DFT results

| Formula | Space group | Functional | Atomic volume [Å3/atom] |
|---|---|---|---|
| Cs2MgPbAsP | Pmm2 | PBEsol | 32.6 |
| Y2TaNbN4O2 | C2 | MACE-MPA-0+D3(BJ) (machine-learned potential) | 12.6 |